Within DFT (r2SCAN), an O atom (bonded to 1 In and 2 Ga; 3.44 Å from the defect) at an O vacancy holding one H (charge +1; as H on metal; the missing O was bonded to 2 In and 1 Ga; nearest metals Ga at 1.9 Å, In at 2.1 Å, In at 2.7 Å, In at 3.5 Å and In at 3.6 Å) in amorphous form of InGaZnO4 (remark: not checked against measurements; a learned potential made the glass; without the cell's charged background, about 0.2 eV higher per unit of positive charge; with the core hole its sign may differ) is found to have an O 1s binding energy shift in the initial-state approximation, relative to the O mean in the pristine film of -0.12 eV and a change in the atom's initial-state O 1s binding energy on introducing the defect of 0.08 eV.